{"formula": "PbV₂O₆", "sg": "No. 12", "case": "at 300 K", "xc": "r2SCAN+rVV10", "wavenumber below which vibrational modes carry 50% of the heat current [cm⁻¹]": 60, "wavenumber below which vibrational modes carry 90% of the heat current [cm⁻¹]": 561}
{"formula": "SrYCuTe₃", "sg": "No. 63", "case": "conduction electrons", "xc": "HSE06 + spin-orbit coupling", "Seebeck coefficient S at T = 900 K and doping concentration 1e+18 cm⁻³ [μV K⁻¹]": -547, "Seebeck coefficient S at T = 900 K and doping concentration 1e+19 cm⁻³ [μV K⁻¹]": -367, "Seebeck coefficient S at T = 900 K and doping concentration 1e+20 cm⁻³ [μV K⁻¹]": -181}
{"formula": "CrVAsO₆", "sg": "No. 102", "xc": "r2SCAN+U", "mean atomic volume [Å³ per atom]": 9.6}
{"formula": "NaGaTe2", "sg": "I4/mcm", "xc": "r2SCAN+rVV10", "rms atomic displacement of sodium per Cartesian direction at 298 K [angstrom]": 0.220, "rms atomic displacement of gallium per Cartesian direction at 298 K [angstrom]": 0.125, "rms atomic displacement of tellurium per Cartesian direction at 298 K [angstrom]": 0.127}
{"formula": "Ba7In2Se6F8", "sg": "C2/m", "xc": "r²SCAN", "nearest-neighbour In–Se distance [angstrom]": 2.53, "nearest-neighbour Ba–F distance [angstrom]": 2.55}
{"formula": "Cd2TeS", "sg": "I-42d", "case": "holes", "xc": "HSE06 + spin-orbit coupling", "largest ratio of power factor to scattering time at room temperature with a thermopower of at least 100 μV/K in magnitude [×10¹⁰ W/(m K² s)]": 5.6}
{"formula": "KBiP2S6", "sg": "P21", "case": "at 300 K", "xc": "r²SCAN", "ω at 50% κ_ph accumulation (100 nm grains) [cm⁻¹]": 25, "ω at 90% κ_ph accumulation (100 nm grains) [cm⁻¹]": 74}
{"formula": "NaTiSi2O6", "sg": "P-1", "case": "at 300 K", "xc": "r2SCAN+U", "heat-carrier mean free path (median) [nm]": 21, "median phonon group velocity (heat-carrying modes) [km/s]": 3.8, "median τ of heat-carrying phonons [ps]": 5.2}
{"formula": "Ca₃Mg₂Cu₂Sb₄", "sg": "No. 164", "xc": "r2SCAN+rVV10 and r2SCAN", "averaged LO-phonon energy E_LO [meV]": 23}
{"formula": "Ba2ZnWO6", "sg": "Fm-3m", "xc": "r²SCAN", "nearest-neighbour W–O distance [angstrom]": 1.93, "nearest-neighbour Zn–O distance [angstrom]": 2.14, "nearest-neighbour Ba–O distance [angstrom]": 2.87}
{"formula": "CaAl₂Ge₂", "sg": "No. 164", "xc": "r2SCAN + spin-orbit coupling", "remark": "The undoped crystal's own electrons and holes change the coefficient by 10 μV/K or more up to 10²⁰ per cm³ at 300 K, up to 10²⁰ at 600 K and up to 10²⁰ at 900 K, and the second set's often at heavier doping and lower temperature too. Those values, of which some even have their sign reversed, hang on the overlap, and on giving electrons and holes the same relaxation time. r2SCAN can close a real gap. HSE06 gives these bands no gap", "σ_a/τ (undoped, 300 K) [×10¹⁸ per Ω m s]": 21, "σ_a/τ (undoped, 600 K) [×10¹⁸ per Ω m s]": 27, "σ_a/τ (undoped, 900 K) [×10¹⁸ per Ω m s]": 36, "undoped conductivity σ along lattice vector c divided by scattering time τ at room temperature [×10¹⁸ per Ω m s]": 7.6, "undoped conductivity σ along lattice vector c divided by scattering time τ at 600 K [×10¹⁸ per Ω m s]": 11, "undoped conductivity σ along lattice vector c divided by scattering time τ at 900 K [×10¹⁸ per Ω m s]": 15}
{"formula": "Ag₂ZnIn₂S₅", "sg": "No. 8", "xc": "r2SCAN + spin-orbit coupling", "remark": "The undoped crystal's own electrons and holes change the coefficient by 10 μV/K or more up to 10¹⁸ per cm³ at 600 K and up to 10¹⁹ at 900 K, and the second set's often at heavier doping and lower temperature too. Those values, of which some even have their sign reversed, hang on the gap, and on giving electrons and holes the same relaxation time. r2SCAN usually makes a gap too narrow. HSE06 gives these bands a gap of 1.25 eV", "n_i at 600 K [cm⁻³]": 7.8e+16, "n_i at 900 K [cm⁻³]": 9.9e+17}
{"formula": "MgPdPt₂O₆", "sg": "No. 65", "case": "conduction electrons", "xc": "r2SCAN + spin-orbit coupling", "remark": "The undoped crystal's own electrons and holes change the coefficient by 10 μV/K or more up to 10¹⁹ per cm³ at 900 K, and the second set's often at heavier doping and lower temperature too. Those values, of which some even have their sign reversed, hang on the gap, and on giving electrons and holes the same relaxation time. r2SCAN usually makes a gap too narrow. HSE06 gives these bands a gap of 2.18 eV", "Seebeck coefficient S at T = 900 K and doping concentration 1e+18 cm⁻³ [μV K⁻¹]": 42, "Seebeck coefficient S at T = 900 K and doping concentration 1e+19 cm⁻³ [μV K⁻¹]": -540, "Seebeck coefficient S at T = 900 K and doping concentration 1e+20 cm⁻³ [μV K⁻¹]": -413, "Seebeck coefficient S at T = 900 K and doping concentration 1e+21 cm⁻³ [μV K⁻¹]": -221}
{"formula": "Lu₂Si₂O₇", "sg": "No. 14", "case": "mobile holes (h⁺)", "xc": "r2SCAN + spin-orbit coupling", "Seebeck coefficient S at T = 900 K and doping concentration 1e+18 cm⁻³ [μV K⁻¹]": 851, "Seebeck coefficient S at T = 900 K and doping concentration 1e+19 cm⁻³ [μV K⁻¹]": 652, "Seebeck coefficient S at T = 900 K and doping concentration 1e+20 cm⁻³ [μV K⁻¹]": 454, "Seebeck coefficient S at T = 900 K and doping concentration 1e+21 cm⁻³ [μV K⁻¹]": 259}
{"formula": "olivine-type Mg₂SiS₄", "case": "at 300 K", "xc": "r²SCAN", "cubic anharmonicity of the forces at classical thermal amplitudes as a percentage of the harmonic term": 16, "percentage contribution of four-phonon processes to the scattering of heat-carrying phonons": 5, "percentage contribution of tunneling to thermal conductivity": 9}
{"formula": "ScPtZn", "sg": "No. 63", "case": "Sc 2p3/2 level", "xc": "HSE", "core-level binding energy referenced to the Fermi level [eV]": 398.61}
{"formula": "Ba3(BO3)(PO4)", "sg": "P63mc", "xc": "r²SCAN", "largest component of the Pockels tensor [pm/V]": 0.81, "largest product of the cubed refractive index and the Pockels coefficient [pm/V]": 4.25, "maximum electro-optic figure of merit n³r/ε (ε along the field) [pm/V]": 0.44}
{"formula": "melilite-type Sr₂MgGe₂O₇", "xc": "r²SCAN", "mean atomic volume [Å³ per atom]": 14.8}
{"formula": "Ba3Se4I2", "sg": "C2/c", "xc": "r2SCAN+rVV10", "phonon free energy F_ph(50 K) [meV/atom]": 16, "phonon free energy F_ph(100 K) [meV/atom]": 8, "phonon free energy F_ph(200 K) [meV/atom]": -24, "phonon free energy F_ph(298 K) [meV/atom]": -68, "phonon free energy F_ph(600 K) [meV/atom]": -248, "phonon free energy F_ph(1000 K) [meV/atom]": -545}
{"formula": "Zn₂(TeO₃)F₂", "sg": "No. 62", "xc": "r²SCAN", "electronic contribution to the dielectric constant": 3.57, "ε_0 − ε_∞": 7.32, "index of refraction (n)": 1.89, "birefringence Δn": 0.099, "below-gap reflectance": 0.095, "optical polarizability [Å³ per formula unit]": 10.9}
{"formula": "BaYAgSe₂S", "sg": "No. 63", "case": "at 300 K", "xc": "r2SCAN+rVV10", "a-axis lattice thermal conductivity of a single 100 nm grain [W m-1 K-1]": 2.3, "κ_L along b in a single 100 nm grain [W m-1 K-1]": 1.2, "intragranular κ_lat along the c axis (grain size 100 nm) [W m-1 K-1]": 1.9}
{"formula": "CaNb₂O₄", "sg": "No. 57", "case": "at 300 K", "xc": "r²SCAN", "median v_g of heat-carrying phonons along the κ_max direction [km/s]": 3.7, "median lifetime of heat-carrying phonons along the direction of highest thermal conductivity [ps]": 13}
{"formula": "Mg₂GaSbN₄", "sg": "No. 31", "case": "at 600 K", "xc": "r²SCAN", "lattice thermal conductivity κ_L in the a direction [W m-1 K-1]": 33, "lattice thermal conductivity κ_l in the b direction [W m-1 K-1]": 20, "lattice thermal conductivity κ_l in the c direction [W m-1 K-1]": 27}
{"formula": "Zr₃WN₆", "sg": "No. 36", "case": "conduction electrons", "xc": "r2SCAN + spin-orbit coupling", "Seebeck coefficient S at T = 600 K and doping concentration 1e+18 cm⁻³ [μV K⁻¹]": -669, "Seebeck coefficient S at T = 600 K and doping concentration 1e+19 cm⁻³ [μV K⁻¹]": -471, "Seebeck coefficient S at T = 600 K and doping concentration 1e+20 cm⁻³ [μV K⁻¹]": -278, "Seebeck coefficient S at T = 600 K and doping concentration 1e+21 cm⁻³ [μV K⁻¹]": -115}
{"formula": "KCuHfS₃", "sg": "No. 63", "xc": "r²SCAN", "Fröhlich polaron coupling constant for holes": 2.46, "polaronic binding energy of a hole [meV]": 71, "effective mass of the hole polaron [m0]": 1.3, "averaged LO-phonon energy E_LO [meV]": 29}
{"formula": "Al₂O₃", "sg": "No. 33", "xc": "r²SCAN", "frequency of the highest polar LO mode [cm⁻¹]": 952}
{"formula": "Nd2O2(CN2)", "sg": "P-3m1", "case": "electrons", "xc": "HSE", "highest power factor normalised by the relaxation time at room temperature [×10¹⁰ W/(m K² s)]": 13, "highest power factor normalised by the relaxation time at 600 K [×10¹⁰ W/(m K² s)]": 31, "highest power factor normalised by the relaxation time at 900 K [×10¹⁰ W/(m K² s)]": 44}
{"formula": "Fe2TiO5", "sg": "C2/c", "xc": "r2SCAN+U", "rms atomic displacement of iron per Cartesian direction at 0 K [angstrom]": 0.039, "rms atomic displacement of titanium per Cartesian direction at 0 K [angstrom]": 0.041, "rms atomic displacement of oxygen per Cartesian direction at 0 K [angstrom]": 0.054}
{"formula": "AgAl₃As₂Te₂", "sg": "No. 115", "case": "conduction electrons", "xc": "r2SCAN + spin-orbit coupling", "remark": "The undoped crystal's own electrons and holes change the coefficient by 10 μV/K or more up to 10¹⁸ per cm³ at 900 K, and the second set's often at heavier doping and lower temperature too. Those values hang on the gap, and on giving electrons and holes the same relaxation time. r2SCAN usually makes a gap too narrow. HSE06 gives these bands a gap of 1.46 eV", "Seebeck coefficient S at T = 600 K and doping concentration 1e+18 cm⁻³ [μV K⁻¹]": -511, "Seebeck coefficient S at T = 600 K and doping concentration 1e+19 cm⁻³ [μV K⁻¹]": -314, "Seebeck coefficient S at T = 600 K and doping concentration 1e+20 cm⁻³ [μV K⁻¹]": -135, "Seebeck coefficient S at T = 600 K and doping concentration 1e+21 cm⁻³ [μV K⁻¹]": -81}
{"formula": "β-SrAl₂O₄", "sg": "No. 173", "xc": "r²SCAN", "remark": "signs depend on the cell's orientation", "r41 (electronic contribution) [pm/V]": 0.00, "r33 (electronic contribution) [pm/V]": 0.07, "r13 (electronic contribution) [pm/V]": -0.01, "r51 (electronic contribution) [pm/V]": -0.01}
{"formula": "Ba₄FeTaO₈", "sg": "No. 65", "case": "at 600 K", "xc": "r2SCAN+U", "a-axis lattice thermal conductivity of a single 100 nm grain [W m-1 K-1]": 2.2, "κ_L along b in a single 100 nm grain [W m-1 K-1]": 1.4, "intragranular κ_lat along the c axis (grain size 100 nm) [W m-1 K-1]": 2.1}
{"formula": "BaGa12O19", "sg": "P63mc", "case": "at 300 K", "xc": "r²SCAN", "ω at 50% κ_ph accumulation (100 nm grains) [cm⁻¹]": 93, "ω at 90% κ_ph accumulation (100 nm grains) [cm⁻¹]": 230}